DFT results

## MgZnSSe [R3m], (11-20) surface, 4.0 Å film
PBE+D3(BJ) results
E_vac − E_CBM: 3.04 eV